Computed values

tetragonal Cu2CdGeSe4, -3.6% biaxial strain in (001), no Poisson relaxation by r2SCAN+rVV10 => elastic strain energy 30.23 meV/atom, mean in-plane normal stress in the tension-positive convention -6.421 GPa
monoclinic ZnWO4, +2% uniaxial deformation along [010] by r2SCAN+SOC => elastic strain energy 1.885 meV/atom, uniaxial stress (tension positive) 2.703 GPa
beryllium zinc telluride BeZnTe2 (Pmn21, no. 31), +1.2% uniaxial deformation along [001] by DFT (PBEsol) => elastic strain energy 0.645 meV/atom, uniaxial stress (tension positive) 0.702 GPa
ZrGeO4 (I41/amd, no. 141), +1% biaxial strain in (001), no Poisson relaxation by DFT (r2SCAN) => elastic strain energy 3.205 meV/atom, mean in-plane normal stress in the tension-positive convention 4.235 GPa
HfMoSi2C4 (P3m1, no. 156), +2% equibiaxial strain in (0001) by DFT (PBEsol) => elastic strain energy 11.44 meV/atom, mean in-plane normal stress in the tension-positive convention 7.229 GPa
Be5Pt (F-43m), -3.6% biaxial strain in the (001) plane, other dimensions held by MS0 => elastic strain energy 37.24 meV/atom, mean in-plane normal stress in the tension-positive convention -20.51 GPa
Y2BiO2 (I4/mmm), +2.4% biaxial strain in the (100) plane by hybrid DFT (HSE06) (remark: doubtful) => elastic strain energy 7.999 meV/atom
Cd2Zn3S2Se3 (Imm2, no. 44), +1.5% biaxial strain in (001), no Poisson relaxation by DFT (r2SCAN) => elastic strain energy 4.324 meV/atom, mean in-plane normal stress in the tension-positive convention 1.893 GPa
SrAsH (P21/m, no. 11), +0.8% equibiaxial strain in (010) by LAK => elastic strain energy 0.591 meV/atom, mean in-plane normal stress in the tension-positive convention 0.526 GPa
chalcopyrite-type ZnSnP2, +2.4% equibiaxial strain in (100) by PET-OMat-S+D3(BJ) (machine-learned potential) => elastic strain energy 7.907 meV/atom, mean in-plane normal stress in the tension-positive convention 2.301 GPa
HfZrGe2O8 (I-4m2, no. 119), -0.8% equibiaxial strain in (100) by DFT (r2SCAN) => elastic strain energy 2.375 meV/atom, mean in-plane normal stress in the tension-positive convention -4.127 GPa
magnesium zinc oxide Mg3ZnO4 (C2/m, no. 12), -0.8% equibiaxial strain in (010) by PET-OMat-S (machine-learned potential) => elastic strain energy 1.322 meV/atom, mean in-plane normal stress in the tension-positive convention -2.778 GPa
Pb3SnSe3Te (R3m, no. 160), -3% biaxial strain in (0001), no Poisson relaxation by PET-OMat-S (machine-learned potential) => elastic strain energy 17.10 meV/atom, mean in-plane normal stress in the tension-positive convention -3.178 GPa
half-Heusler ZrRuTe, +0.8% uniaxial deformation along [111] by WC => elastic strain energy 0.700 meV/atom, uniaxial stress (tension positive) 1.328 GPa
Cd3Hg2S4Te (Imm2, no. 44), +1.5% equibiaxial strain in (100) by PET-MAD-S 1.6 (machine-learned potential) => elastic strain energy 3.004 meV/atom, mean in-plane normal stress in the tension-positive convention 1.160 GPa
magnesium gallium aluminum oxide Mg2Ga3AlO8 (R3m, no. 160), -2.25% equibiaxial strain in (0001) by PET-OMAD-S (machine-learned potential) => elastic strain energy 12.30 meV/atom, mean in-plane normal stress in the tension-positive convention -8.837 GPa
Ag2CuSiTe4 (I-42m), +3% uniaxial strain along [001], other dimensions held by PET-OMAD-S (machine-learned potential) => elastic strain energy 5.705 meV/atom, uniaxial stress (tension positive) 2.134 GPa
Mg2Hg4Se5S (Cm), +1.5% biaxial strain in the (100) plane, other dimensions held by DFT (r2SCAN) => elastic strain energy 4.250 meV/atom, mean in-plane normal stress in the tension-positive convention 1.589 GPa
SnGeSiO6 (P312, no. 149), -4.5% equibiaxial strain in (0001) by optB88-vdW => elastic strain energy 66.13 meV/atom, mean in-plane normal stress in the tension-positive convention -24.68 GPa
c-BAs, +3% uniaxial deformation along [001] by GFN1-xTB (tight binding) => elastic strain energy 9.045 meV/atom, uniaxial stress (tension positive) 7.453 GPa
K2BeGeTe4 (I-4, no. 82), +1% equibiaxial strain in (001) by DFT-LDA => elastic strain energy 0.961 meV/atom, mean in-plane normal stress in the tension-positive convention 0.519 GPa
LaLuCu2O2Se2 (P4mm, no. 99), +2% equibiaxial strain in (100) by MACE-MPA-0 (machine-learned potential) => elastic strain energy 5.520 meV/atom, mean in-plane normal stress in the tension-positive convention 2.490 GPa
strontium zinc oxide SrZnO2 (R-3m, no. 166), +2% biaxial strain in (10-10), no Poisson relaxation by vdW-DF => elastic strain energy 8.369 meV/atom, mean in-plane normal stress in the tension-positive convention 3.203 GPa
InAl4P5 (R3m), +1% biaxial strain in the (0001) plane, other dimensions held by DFT (PBEsol) => elastic strain energy 2.569 meV/atom, mean in-plane normal stress in the tension-positive convention 1.922 GPa